Q: What does rev-vdW-DF2 + harmonic transition-state theory give for inward diffusion of O at the Al-terminated γ-TiAl(110) surface (indices of the four-atom cell, the most weakly bound atom of an adsorbed layer of 4.4 O atoms/nm² (3 per cell), with the others left on the surface, from its most stable site on the surface to that up to 2.15 Å deep) (remark: not checked against measurements; the shallow and deep sites lie at nearly one depth)?
A: The log₁₀[k(200 °C)/s⁻¹] is -1.7, the log₁₀[k(300 °C)/s⁻¹] is 0.9 and the log₁₀[k(400 °C)/s⁻¹] is 2.7.